Simulation summary

compound & system & method & remark & result \\
\hline
Co substituting for Sc at the coincidence interface of Al3Sc(111) with Ti-terminated TiN(111) & most stable site, one solute atom per 0.87 nm², matched at 1:4 surface cells, rotated by 0°, TiN strained by -3.4% and -3.4% & DFT-r2SCAN & an idealized interface, with no sites tried inside the TiN & shortest Co-Al distance from the solute 2.56 Å; shortest Co-Ti distance from the solute 3.12 Å; Bader partial charge of the Co impurity atom -1.26 e; Hirshfeld-projected local moment on the Co impurity atom 1.39 μB; Co solute Voronoi volume 15.6 Å³ \\
Co substituting for Ni at the coincidence interface of NiAl(110) with Ta-terminated WC-type TaN(0001) & most stable site, one solute atom per 1.51 nm², matched at 13:20 surface cells, rotated by 16.1°, TaN strained by 1.5% and -0.6% & DFT-r2SCAN & an idealized interface, with no sites tried inside the TaN & shortest Co-Al distance from the solute 2.42 Å; shortest Co-Ta distance from the solute 2.64 Å; shortest Co-Ni distance from the solute 2.89 Å; Hirshfeld-projected local moment on the Co impurity atom 1.32 μB; Co solute Voronoi volume 13.1 Å³ \\